First-principles data

crystal  case  method  remark  mid-film polar off-centering as a proportion of bulk, measured along the bulk off-centering direction [%]  in-plane polar displacement of cations relative to anions at the film centre (magnitude) [angstrom]  absolute value of the out-of-plane polar displacement u_OOP (cations relative to anions, slab centre) [angstrom]
free-standing (010) slab of polar orthorhombic (Pca21) HfO2 with 6 cation layers  polar axis c, with 4 H2O taken up on each face per 26 Å² cell  r2SCAN+rVV10  not checked against measurements  106  0.306  0.000